Task: estimate the r2SCAN+rVV10 result for GaCl3 adsorbed on a full inhibitor layer of (dimethylamino)trimethylsilane (bound by SiMe3(NMe2) + H* → SiC3H9* + C2H7N; 2.7 per nm²) on amorphous Al2O3 with 7.2 OH per nm² (1.11 nm² cell) (remark: one patch of a glass that a learned potential made; the slab has a lower form).
Answer: shortest adsorbate–surface Cl–H distance (Cl of the adsorbate, H of the surface) 2.24 angstrom, shortest adsorbate–surface Cl–Al distance (Cl of the adsorbate, Al of the surface) 2.50 angstrom, shortest adsorbate–surface Ga–O distance (Ga of the adsorbate, O of the surface) 1.92 angstrom, precursor Ga height relative to the top of the undisturbed layer (highest heavy atom) -1.3 angstrom and net Bader charge of the adsorbed molecule -0.12 e